| Crystal | Symmetry | Theory | Mean electron mass [m_e] |
|---|---|---|---|
| Cs3CeAc2O6 | No. 12 | r2SCAN+U | 0.55 |
| C12H13N3S | No. 2 | r2SCAN+rVV10 | 6.40 |
| GeS | No. 136 | DFT-r2SCAN | 0.32 |
| Sr8P5H | No. 82 | r2SCAN+rVV10 | 2.00 |
| MgGa2SiN4 | No. 121 | DFT-r2SCAN | 0.28 |
| GaRhF6 | No. 12 | r2SCAN+rVV10 | 3.40 |
| Cs2Al2O3F2 | No. 12 | DFT-r2SCAN | 0.43 |
| Ca3Co2Si4O14 | No. 8 | r2SCAN+U | 32.00 |
| C3H6S4 | P21/c | r2SCAN+rVV10 | 0.77 |
| Mn3FeNb8O24 | No. 3 | r2SCAN+U | 8.80 |
| MgMn2O4 | Cc | r2SCAN+U | 2.40 |
| Mg2SeBr2 | No. 166 | r2SCAN+rVV10 | 0.48 |
| C10H10N2O | P-1 | r2SCAN+rVV10 | 5.00 |
| Al4SnSe7 | Pc | r2SCAN+rVV10 | 0.63 |
| K3LiCr2Cl9 | P-3m1 | r2SCAN+U | 1.00 |
| Sc2HfS5 | No. 63 | DFT-r2SCAN | 0.96 |
| Ba3ZnSb2O9 | No. 164 | DFT-r2SCAN | 0.21 |
| Tl3Ce2ScS6 | C2/m | r2SCAN+rVV10 | 3.50 |
| montroseite VO(OH) | - | r2SCAN+U | 3.60 |
| CaZn(TeO3)2 | C2/c | r2SCAN+rVV10 | 2.80 |
| Hg2Ge2AsP3 | C2 | HSE06 + SOC | 0.05 |
| Sr3(SeO3)2Cl2 | No. 5 | DFT-r2SCAN | 1.70 |
| KCu(HSeO3)2Br | P2/c | DFT-r2SCAN | 19.00 |
| YCuZnAs2 | No. 156 | DFT-r2SCAN | 0.41 |